Computed values

Q: What does ωB97X-D3(BJ) give for gaseous Se(NH2)⁻ (singlet, anion of: amidoselenium)?
A: The Se-N distance is 1.947 Å.